compound; symmetry; case; method; remark; result
Ni2Zr2GeSb; Fdd2; substitutional tantalum on the zirconium site (Ta(Zr)), 1/8 substitution; r²SCAN; -; "lattice constant a 8.459 Å; lattice constant b 8.452 Å; lattice constant c 11.91 Å; mean distance from the doped site to its 10 nearest neighbours 2.785 Å; change in volume per atom -0.901 %"
NiIr9Ru2; P4/mmm; neutral nickel-site vacancy (V(Ni)), 48-atom host supercell; GGA-PBEsol; -; density of states within about 0.4 eV of the Fermi level 0.975 states/eV per atom
CdMgSTe; R3m; (11-20) surface plane, 8.6 Å slab; GGA-PBEsol; -; calculated band gap 1.75 eV
K3Ag2F7; Ccce; neutral K vacancy (9-fold site), 24-atom cell, from the pure elements; GGA-PBEsol; -; formation energy 4.37 eV
RhCaAsF; P4/nmm; neutral fluorine-site vacancy (V(F)), 32-atom supercell, elemental reference states; GGA-PBEsol; -; formation energy 5.68 eV
Li4SeO5; C2/c; (001) surface plane, 11.6 Å slab; DFT-LDA; doubtful: it includes the strain energy of another functional's geometry; surface energy 0.91 J/m²
In3CuPd12; P4/mmm; substitutional mercury on the indium site (Hg(In)) (site 1 of 2), 1/6 substitution; DFT-LDA; doubtful: it includes the strain energy of another functional's geometry; substitution energy 1.29 eV
Rh3Y2Si; P6_3/mmc; (10-10) surface plane, 4.7 Å slab; PBEsol+DMFT; -; "largest lasting moment of a d shell in the paramagnet 0.127 μB; largest instantaneous moment of a d shell 1.187 μB; mass enhancement of the quasiparticles 1.118"
TiSnS2Se2; P3m1; neutral Ti vacancy (site 2 of 2), 48-atom cell, from the pure elements; HSE06+D3(BJ); doubtful: it includes the strain energy of another functional's geometry; formation energy 6.23 eV
Eu2SiS4; P2_1/m; substitutional lutetium on the europium site (Lu(Eu)) (site 2 of 2), x_Lu = 25%; SOGGA; -; calculated gap between filled and empty levels 0.000 eV
Nb2Y2C3; P-1; neutral nitrogen at an interstitial site (N(i)), 35-atom supercell, elemental reference states; vdW-DF3-opt1; doubtful: it includes the strain energy of another functional's geometry; formation energy -2.91 eV
CrTa3; -; film, in (110) orientation,, thickness ≈ 9 Å, Mo substituted for the outermost Cr; optPBE-vdW; -; work function 4.83 eV
AlZnCu2Te4; I-42m; -; HISS; -; density of states within about 0.4 eV of the Fermi level 0.386 states/eV per atom
SnGeSeTe; Cm; substitutional phosphorus on the selenium site (P(Se)), 1/9 substitution; optPBE-vdW; doubtful: it includes the strain energy of another functional's geometry; substitution energy 1.09 eV
In2S2Se; C2/c; (001) surface plane, 11.9 Å slab; GGA-PBEsol; -; ionization energy 6.42 eV
Al4PtRu3; R-3m; (11-20) surface plane, 6.3 Å slab; r²SCAN; -; density of states within about 0.2 eV of the Fermi level 0.617 states/eV per atom
GaTi4GeN2; P-6m2; substitutional lead on the gallium site (Pb(Ga)), 1/4 substitution; r²SCAN; doubtful; substitution energy 1.27 eV
TiTaAl2C4; C2/m; -; PET-OMat-S (machine-learned potential); -; formation energy -0.14 eV per atom
CaYAgAl; F-43m; -; r²SCAN; -; "lattice constant a 7.322 Å; density 4.464 g/cm³; mean distance to the nearest neighbour 3.171 Å; shortest distance between two atoms 3.171 Å"
Cr3V13; Amm2; -; HSE; -; density of states within about 0.4 eV of the Fermi level 1.060 states/eV per atom
TaTe5; Cmcm; -; r2SCAN+D3(BJ); -; "lattice constant a 3.784 Å; lattice constant b 14.25 Å; lattice constant c 13.94 Å; density 7.237 g/cm³; mean distance to the nearest neighbour 2.855 Å; mean spacing of the layers 7.124 Å"
Pt14MnNb; P4/mmm; neutral platinum-site vacancy (V(Pt)) (site 3 of 5), 32-atom host supercell; GGA-PBEsol; -; "density of states within about 0.4 eV of the Fermi level 1.094 states/eV per atom; spin polarisation near the Fermi level 7.26 %; largest spin moment on one atom 3.710 μB"
In12C2PN3; P1; -; PET-MAD-S 1.6 (machine-learned potential); -; volume 18.4 Å³ per atom
Mo4W2NbTa2; C2/m; -; GGA-PBEsol; -; formation energy -0.13 eV per atom
AlCo2Si; P4/mmm; -; PET-OMat-S (machine-learned potential); -; "shear modulus (Hill average) 78.31 GPa; Young's modulus (Hill average) 206.6 GPa; elastic constant C11 310.4 GPa; elastic constant C12 99.19 GPa; elastic constant C13 171.7 GPa; elastic constant C33 211.2 GPa"
SnC; R-3m; (11-20) surface plane, 5.3 Å slab; r2SCAN+rVV10; doubtful: it includes the strain energy of another functional's geometry; surface energy 0.79 J/m²
ZnLaC; C2/m; substitutional aluminum on the zinc site (Al(Zn)), 1/8 substitution; r²SCAN; -; substitution energy -0.21 eV
K2SiH6; P-3m1; neutral H vacancy, 54-atom cell, from the pure elements; PET-OMat-S (machine-learned potential); -; formation energy 0.91 eV
Al3InGe4O14; R-3m; -; r²SCAN; doubtful: the cell and its end members may not have kept one structure; energy of mixing from In2Ge2O7 and Al2Ge2O7 in the Fd-3m structure -0.965 meV/atom
TiAuZn2; Fm-3m; neutral Au-on-Zn antisite, 32-atom cell, from the pure elements; BLYP; doubtful: it includes the strain energy of another functional's geometry; formation energy 0.06 eV
GaMg2PN4; Pmn2_1; substitutional germanium on the gallium site (Ge(Ga)), 1/4 substitution; GGA-PBEsol; -; "net spin moment of the cell 0.926 μB; largest spin moment on one atom 0.136 μB"
Al3Cu3Ni2; P-62m; -; EAM (force field); -; volume 14.0 Å³ per atom